Calculated properties

With LDA, we obtain for a Ge_{In} center in hafnium zinc indium carbide Hf4ZnInC2 [P-6m2, No. 187] (1-in-4 replacement) (remark: doubtful: it includes the strain energy of another functional's geometry) an energy of substitution of -0.36 eV.
With PET-OMat-S (machine-learned potential), we obtain for a Co_{Si} center in xifengite (Fe5Si3) (1-in-12 replacement) an energy of substitution of 1.61 eV.
Calculations on a Bi_{Si} center (site 3 of 5) in 15R-SiC (1-in-20 replacement) with r2SCAN+SOC yield an energy of substitution of 7.12 eV.
Calculations on an As_{Sb} center (3-fold site) in stibnite Sb2S3 [Pnma, No. 62] (1-in-16 replacement) with r2SCAN+D3(BJ) yield an energy of substitution of 0.51 eV.
Calculations on a Fe_{Sn} center (site 1 of 2) in tin sulfide SnS2 [R-3m, No. 166] (1-in-12 replacement) with rVV10 (remark: doubtful: the run may have ended in a false, metastable or unconverged electronic or spin state) yield an energy of substitution of 0.82 eV.
With r2SCAN+SOC, we obtain for a Hf_{Sc} center (site 1 of 3) in scandium indium aluminum nitride Sc3In3AlN7 [R3m, No. 160] (1-in-9 replacement) an energy of substitution of 0.44 eV.
With PET-OMat-S (machine-learned potential), we obtain for In substituting for Ga (site 2 of 2) in Ti4AuGa3 [P4/mmm] (1 in 12) an energy of substitution of 0.88 eV.
With PBEsol, we obtain for a Mo_{Pt} center in MnP-type PtSi (1-in-16 replacement) an energy of substitution of 0.69 eV.
With r2SCAN, we obtain for a Cl_{O} center (4-fold site) in calcium scandium molybdenum oxide CaSc2MoO6 [R3, No. 146] (1-in-24 replacement) (remark: doubtful: the cells may differ in a second way, such as a distortion that only some of them made, so their differences needn't come from the stated change) an energy of substitution of 2.66 eV.
Calculations on a Li_{Ag} center in intermetallic PtAgCu2 [P4/mmm, No. 123] (1-in-8 replacement) with SevenNet-l3i5 (machine-learned potential) yield an energy of substitution of -0.44 eV.
With BEEF-vdW, we obtain for a Cd_{Ag} center (next to 8 Ag and 4 Sn) in intermetallic Ag7In2Ga2Sn [Cmmm, No. 65] (1-in-14 replacement) (remark: doubtful: it includes the strain energy of another functional's geometry) an energy of substitution of 0.05 eV.
Calculations on Ge substituting for P (site 5 of 5) in InGa2B2P5 [R3m] (1 in 15) with r2SCAN+SOC (remark: doubtful: it includes the strain energy of another functional's geometry) yield an energy of substitution of 1.55 eV.
Calculations on Ag substituting for Pd in TiPdSi [Pnma] (1 in 8) with r2SCAN+D3(BJ) yield an energy of substitution of 1.89 eV.
With LDA, we obtain for a Sn_{Ga} center (site 1 of 7) in Ga7P2Sb5 [Cm, No. 8] (1-in-21 replacement) (remark: doubtful: it includes the strain energy of another functional's geometry) an energy of substitution of 1.08 eV.
Calculations on a Zr_{Ti} center in titanium vanadium indium carbide TiV3In2C2 [P3m1, No. 156] (1-in-4 replacement) with HSE06 (remark: doubtful: it includes the strain energy of another functional's geometry) yield an energy of substitution of 0.48 eV.
With r2SCAN, we obtain for W substituting for Ta (site 2 of 2) in Ti3Ta2NbRu6 [P4mm] (1 in 4) an energy of substitution of 1.43 eV.